DFT results

Compound & Case & Method & Remark & Result \\
\hline
monoclinic (P21/c) Hf0.5Zr0.5O2 with Y on 6.25% of the cation sites and compensating vacancies on 1.56% of the O sites & clamped to the polar phase's (111) plane at +3% biaxial strain, in its own lowest orientation, one quasi-random Hf15Zr15Y2O63 cell & r²SCAN+rVV10 & - & average volume per cation 34.40 Å3; mean biaxial stress (tension positive) 0.0 GPa \\
gaseous Ru(allyl)2(CO)2 & name: bis(allyl)dicarbonylruthenium & ωB97M-V//ωB97X-D3(BJ) & - & energy of the optimised cation relative to the vertically ionised molecule -0.69 eV \\
a-InZnO (In:Zn = 1:1) & In atom (bonded to 6 O; 3.83 Å from the defect) at interstitial H (charge +1; as a hydroxyl; nearest metals Zn at 2.4 Å, In at 2.5 Å, Zn at 2.6 Å, In at 2.7 Å and Zn at 2.7 Å) & HSE06 on r²SCAN geometries & such values missed their lab check, which had only other elements; a learned potential made the glass; includes a lasting rearrangement of the glass; the sign means little, as η is near 1 & QCC C_Q for In-115 199 MHz \\
aqueous complex formation ([Hg(H2O)6]^2+ + C2H3O2^- = [Hg(C2H3O2)(H2O)3]^+ + 3 H2O) & ligand, in any protonation state: acetate & PBE0-D3(BJ)/SMD//B3LYP-D4 with no outer waters & the same calculation in ωB97M-V/SMD missed its lab check; the method's mean absolute error on like measurements is 8.8 log units & log10 K_assoc at T = 25 °C 11.3 \\
Ru(C6H6) adsorbate on Ru(0001) & - & rev-vdW-DF2 & this method missed its lab check & energy of formation from Ru(s), CH4(g) and H2(g) 5.68 eV \\
wurtzite aluminum nitride & Zr_Al & DD-RSH-CAM & this method missed its lab check & highest stable charge state 1 e; lowest value of q among the stable charge states -1 e \\
gas-phase dissociation PhCF3 → C7H5F2 (SMILES F[C](F)c1ccccc1) + F & parent molecule: trifluoromethylbenzene & r²SCAN-D4//ωB97X-D3(BJ) & not checked against measurements & bond dissociation energy (BDE) at 0 K 4.85 eV \\
Ge2H4(g) + e⁻ → GeH2⁻(g) + GeH2(g) & parent molecule: digermene & PBE0-D3(BJ)//ωB97X-D3(BJ) & not checked against measurements & thermochemical onset at 0 K 0.79 eV \\
amorphous HfAl2O5 network & reaction Al-O + NH3 → Al-NH2 + H-O of one molecule with one Al-O bond, for the bond that gave the lowest TS in the search & r²SCAN on r²SCAN+rVV10 geometries & barely checked against measurements; a learned potential made the glass; probably about 0.2 eV too low, to judge by coupled cluster on molecules; the search is unsure in glasses with a metal; includes the molecule's move from another atom, where it may react more easily & ETS − E(lowest state of the molecule beside the bond) 0.32 eV \\
pristine RuAl(110) & surface Ru atom (bonded to 6 Al and 4 Ru, and to C and Al of the adsorbate; 0.2 Å above the adsorbate-free surface's top heavy atom; one of 2 alike) beside intact adsorbed AlMe3, surface concentration Γ = 1.00 nm⁻² & r²SCAN+rVV10 & - & minimum Ru–Al bond length 2.57 Å; maximum Ru–Al bond length 2.70 Å; lower end of the Ru–Ru bond-length range 2.93 Å; Ru-Ru bond length (max) 3.11 Å; Ru–C bond length to the adsorbate 2.33 Å; Ru–Al bond length to the adsorbate 2.51 Å \\
cubic diamond (carbon) & Li_C, charge state +1, 2 unpaired electrons, off-center Li, free-carrier scattering neglected, defect concentration 1 × 10²⁰ cm⁻³, 300 K, RTA & HSE06 (partly with r²SCAN force constants) + T-matrix and Boltzmann transport & the same calculation in r2SCAN missed its lab check on dopants that give free carriers; leaves out scattering by the defect's spin or reorientation; from a small supercell, whose images affect the defect strongly; rough, as a distortion around the defect is nearly unstable & frequency below which phonons carry 50% of the heat 5.3 THz; MFP below which phonons contribute 50% of the lattice thermal conductivity 2000 nm \\
diamond-cubic germanium & - & GGA-PBEsol & the host's gap nearly or wholly closes in this functional & diagonal element of the isotropic on-site force-constant matrix of Ge 10.9 eV/Å² \\
Al/Co-terminated CoAl(110) with adsorbed CH3C(N)NH & - & optB88-vdW//rev-vdW-DF2 & the same calculation in rev-vdW-DF2 missed its lab check & E_form (ref. CH4(g), NH3(g), H2(g)) 1.22 eV \\
polar dissociation of gaseous GeH3(NiPr2) under electron impact (negative ion: GeH3⁻, positive ion: rearranged NiPr2⁺) & - & ωB97M-V//ωB97X-D3(BJ) & not checked against measurements & thermochemical onset at 0 K 6.38 eV \\
single Mn atom on freestanding 1H-phase MoTe2 monolayer with two Te vacancies on opposite faces at nearest sites & in its adsorbed configuration & r²SCAN+rVV10 & - & Bader partial charge of manganese 0.57 e; Hirshfeld moment on Mn 4.20 μ_B; total magnetization 3 μ_B; nearest-neighbour Mn–Mo distance 2.54 Å \\
elimination of a neutral Cl atom from gaseous HOCl⁻ (a loosely bound anionic complex) to form OH⁻ & - & ωB97M-V//ωB97X-D3(BJ) & not checked against measurements & dissociation energy D_0 2.64 eV \\